Computed values

r²SCAN on HSE06 geometries gives P on Ga's site in zinc-blende GaAs [F-43m] (charge +1, spin 1/2, about C3v symmetry, nucleus: As with 4 Ga at 2.45 to 2.46 Å, 3.99 Å from the atom with the most spin, mean of 6 alike) (remark: the isotropic part lacks core polarization; in a test radical the isotropic part was over 25% off the all-electron value) an A_iso(⁷⁵As) of 45.9 MHz and a ⁷⁵As anisotropic hyperfine constant b (A∥ = a + 2b) of 3.42 MHz.